Within PBEsol+DMFT, Ba2Mn2FeCoP4 in C222 is found to have a largest long-lived d-shell local moment in the paramagnetic state of 0.679 μB, a max. instantaneous d moment of 2.060 μB and a QP mass enhancement of 1.565.

NbPdGe in I4mm was studied in PBEsol+DMFT, where its largest long-lived d-shell local moment in the paramagnetic state equals 0.147 μB, its max. instantaneous d moment equals 1.747 μB and its QP mass enhancement equals 1.103.

Within PBEsol+DMFT, Zr2NiAl in Pmm2, No. 25 is found to have a largest long-lived d-shell local moment in the paramagnetic state of 0.140 μB, a max. instantaneous d moment of 1.057 μB and a QP mass enhancement of 1.151.

Within PBEsol+DMFT, HfMoN2 in Pmma, No. 51 is found to have a largest long-lived d-shell local moment in the paramagnetic state of 0.076 μB, a max. instantaneous d moment of 1.631 μB and a QP mass enhancement of 1.105.

Within PBEsol+DMFT, η-Mn3N2 in I4/mmm, No. 139 (+1.5% biaxial strain in the (001) plane) is found to have a largest long-lived d-shell local moment in the paramagnetic state of 4.299 μB and a max. instantaneous d moment of 4.388 μB.

NbW3 in Immm, No. 71 (at 8 GPa) was studied in PBEsol+DMFT, where its largest long-lived d-shell local moment in the paramagnetic state equals 0.000 μB, its max. instantaneous d moment equals 1.696 μB and its QP mass enhancement equals 1.018.

WRu2Cu in Fm-3m was studied in PBEsol+DMFT, where its largest long-lived d-shell local moment in the paramagnetic state equals 0.105 μB, its max. instantaneous d moment equals 1.506 μB and its QP mass enhancement equals 1.119.

LaPtNiSn in R3m, No. 160 was studied in PBEsol+DMFT, where its largest long-lived d-shell local moment in the paramagnetic state equals 0.094 μB, its max. instantaneous d moment equals 0.971 μB and its QP mass enhancement equals 1.189.

Within PBEsol+DMFT, Ti2VSi3 in Amm2, No. 38 (at 12 GPa) is found to have a largest long-lived d-shell local moment in the paramagnetic state of 0.294 μB, a max. instantaneous d moment of 1.869 μB and a QP mass enhancement of 1.216.

WMo in P42/mmc was studied in PBEsol+DMFT, where its largest long-lived d-shell local moment in the paramagnetic state equals 0.072 μB, its max. instantaneous d moment equals 1.744 μB and its QP mass enhancement equals 1.055.

Within PBEsol+DMFT, Sc2HfVO in P4/mmm, No. 123 (on the lattice of Sc2HfNbO) is found to have a largest long-lived d-shell local moment in the paramagnetic state of 1.956 μB, a max. instantaneous d moment of 2.672 μB and a QP mass enhancement of 2.801.

1T-TiSe2 (+3.6% uniaxial strain along [11-20]) was studied in PBEsol+DMFT, where its largest long-lived d-shell local moment in the paramagnetic state equals 0.038 μB, its max. instantaneous d moment equals 1.464 μB and its QP mass enhancement equals 1.096.

V3MoS5Se3 in P3m1, No. 156 (on the lattice of W3MoS5Se3) was studied in PBEsol+DMFT, where its largest long-lived d-shell local moment in the paramagnetic state equals 0.518 μB, its max. instantaneous d moment equals 1.837 μB and its QP mass enhancement equals 1.510.

Within PBEsol+DMFT, NiAgBi4 in P4/mmm, No. 123 is found to have a largest long-lived d-shell local moment in the paramagnetic state of 0.064 μB, a max. instantaneous d moment of 0.959 μB and a QP mass enhancement of 1.131.

ordered VSe0.75S1.25 in Cm, No. 8 was studied in PBEsol+DMFT, where its largest long-lived d-shell local moment in the paramagnetic state equals 0.624 μB, its max. instantaneous d moment equals 1.882 μB and its QP mass enhancement equals 1.532.

TiMoS3Se in P3m1, No. 156 (+0.75% uniaxial strain along [11-20]) was studied in PBEsol+DMFT, where its largest long-lived d-shell local moment in the paramagnetic state equals 0.063 μB, its max. instantaneous d moment equals 1.752 μB and its QP mass enhancement equals 1.093.

Within PBEsol+DMFT, MgTiGa2 in P4/mmm, No. 123 is found to have a largest long-lived d-shell local moment in the paramagnetic state of 0.241 μB, a max. instantaneous d moment of 1.692 μB and a QP mass enhancement of 1.276.

Within PBEsol+DMFT, MnRuSn4 in I422, No. 97 is found to have a largest long-lived d-shell local moment in the paramagnetic state of 2.995 μB and a max. instantaneous d moment of 3.253 μB.

Mg2Ni3In in R-3m, No. 166 was studied in PBEsol+DMFT, where its largest long-lived d-shell local moment in the paramagnetic state equals 0.113 μB, its max. instantaneous d moment equals 0.955 μB and its QP mass enhancement equals 1.455.

Within PBEsol+DMFT, LiRhO2 in Fd-3m, No. 227 is found to have a largest long-lived d-shell local moment in the paramagnetic state of 0.000 μB and a max. instantaneous d moment of 0.978 μB.

Within PBEsol+DMFT, FeIn in Cmmm, No. 65 is found to have a largest long-lived d-shell local moment in the paramagnetic state of 2.007 μB and a max. instantaneous d moment of 2.433 μB.

Within PBEsol+DMFT, Pd3NiZn2 in P4/mmm, No. 123 is found to have a largest long-lived d-shell local moment in the paramagnetic state of 0.760 μB, a max. instantaneous d moment of 1.018 μB and a QP mass enhancement of 4.565.

TiAuAl in F-43m, No. 216 was studied in PBEsol+DMFT, where its largest long-lived d-shell local moment in the paramagnetic state equals 0.070 μB and its max. instantaneous d moment equals 1.638 μB.

W2Co6AlCu3 in I4mm was studied in PBEsol+DMFT, where its largest long-lived d-shell local moment in the paramagnetic state equals 0.873 μB, its max. instantaneous d moment equals 1.576 μB and its QP mass enhancement equals 2.069.

Within PBEsol+DMFT, BaLaNi2P2 in P-3m1, No. 164 is found to have a largest long-lived d-shell local moment in the paramagnetic state of 0.077 μB, a max. instantaneous d moment of 0.976 μB and a QP mass enhancement of 1.273.

Within PBEsol+DMFT, antiperovskite Co3InN is found to have a largest long-lived d-shell local moment in the paramagnetic state of 0.508 μB, a max. instantaneous d moment of 1.481 μB and a QP mass enhancement of 2.041.

MoGe in P4/nmm, No. 129 was studied in PBEsol+DMFT, where its largest long-lived d-shell local moment in the paramagnetic state equals 0.024 μB, its max. instantaneous d moment equals 1.738 μB and its QP mass enhancement equals 1.091.

MgZr2Rh in P4mm, No. 99 was studied in PBEsol+DMFT, where its largest long-lived d-shell local moment in the paramagnetic state equals 0.028 μB, its max. instantaneous d moment equals 1.132 μB and its QP mass enhancement equals 1.017.

Within PBEsol+DMFT, Nb2PtNi in Cmmm, No. 65 is found to have a largest long-lived d-shell local moment in the paramagnetic state of 0.099 μB, a max. instantaneous d moment of 1.731 μB and a QP mass enhancement of 1.203.

Fe9Ge in C2/m, No. 12 was studied in PBEsol+DMFT, where its largest long-lived d-shell local moment in the paramagnetic state equals 2.248 μB and its max. instantaneous d moment equals 2.567 μB.

Within PBEsol+DMFT, ZrMoAl6 in P4/mmm, No. 123 is found to have a largest long-lived d-shell local moment in the paramagnetic state of 0.257 μB, a max. instantaneous d moment of 1.714 μB and a QP mass enhancement of 1.086.

TaRhPt in P63/mmc, No. 194 (on the lattice of TaRhCo) was studied in PBEsol+DMFT, where its largest long-lived d-shell local moment in the paramagnetic state equals 0.075 μB, its max. instantaneous d moment equals 1.223 μB and its QP mass enhancement equals 1.075.